Calculated properties

hybrid DFT (HSE06) gives RbZn4P2Bi (R-3m) a mean density of states in a window of roughly ±0.2 eV centred on EF of 0.109 states/eV per atom.
DFT (r2SCAN) gives Ca2Ga3 (Immm) (on the lattice of Ca2Al3) a mean density of states in a window of roughly ±0.2 eV centred on EF of 0.525 states/eV per atom, a Drude ħω_p (rms average over x, y and z) of 5.470 eV and a direction-averaged ρλ of 13.46 10⁻¹⁶ Ω m².
DFT (PBEsol) predicts that CrB-type NbB (+1.6% biaxial strain in the (001) plane, other dimensions held) has a mean density of states in a window of roughly ±0.2 eV centred on EF of 0.250 states/eV per atom, an average vF of 5.799 10⁵ m/s, an elastic strain energy of 11.57 meV per atom and an avg. in-plane stress (+ = tension) of 9.912 GPa.
DFT-LDA predicts that W4Ag (I4/m) (remark: doubtful: the average over energy may be far from the value at the Fermi level itself, and can even change the other way) has a mean density of states in a window of roughly ±0.2 eV centred on EF of 0.776 states/eV per atom.
AM05 predicts that NbP (R3m) has a mean density of states in a window of roughly ±0.2 eV centred on EF of 0.634 states/eV per atom and an average vF of 3.771 10⁵ m/s.
DFT-LDA gives Hf2Ge (I4/mcm) (-1% biaxial strain in the (001) plane) a mean density of states in a window of roughly ±0.2 eV centred on EF of 0.427 states/eV per atom.
DFT (r2SCAN) predicts that AgCu5 (P4/mmm) (at 5 GPa) has a mean density of states in a window of roughly ±0.2 eV centred on EF of 0.282 states/eV per atom.
DFT (r2SCAN) gives Ta5Au (C2/m) a mean density of states in a window of roughly ±0.2 eV centred on EF of 0.758 states/eV per atom.
DFT (PBEsol) gives Ba2CuO4 (I4/mmm) a mean density of states in a window of roughly ±0.2 eV centred on EF of 0.542 states/eV per atom.
N12 gives Ta2Mo3 (I4/mmm) a mean density of states in a window of roughly ±0.2 eV centred on EF of 0.550 states/eV per atom.
hybrid DFT (HSE06) predicts that CaAu2Al (R-3m) has a mean density of states in a window of roughly ±0.2 eV centred on EF of 0.370 states/eV per atom and an average vF of 9.445 10⁵ m/s.
DFT-LDA gives ordered ScSi0.5Ge0.5 (Amm2) (+3.38% shear strain between [010] and [001]) a mean density of states in a window of roughly ±0.2 eV centred on EF of 0.537 states/eV per atom and an average vF of 4.172 10⁵ m/s.